DFT results

formula & space group & theory & range-separation parameter μ [Å⁻¹] \\
\hline
triclinic CNS₂F₅ & P1̄, no. 2 & a fit to the RPA's screening (on r2SCAN's bands) & 1.35 \\